First-principles data

Within G0W0 from r2SCAN, before the exciton, vacancy-ordered double perovskite cesium titanium(IV) bromide is found to have a calculated band gap by G0W0, before the exciton of 3.67 eV.
lithium aluminum sulfate in #12 was studied in G0W0 from r2SCAN, before the exciton, where its calculated band gap by G0W0, before the exciton equals 9.88 eV.
Within G0W0 from r2SCAN, before the exciton, HfMgF6 in #225 is found to have a calculated band gap by G0W0, before the exciton of 12.18 eV.
Cs2SbBrCl4 in I4mm was studied in G0W0 from r2SCAN, before the exciton, where its calculated band gap by G0W0, before the exciton equals 5.19 eV.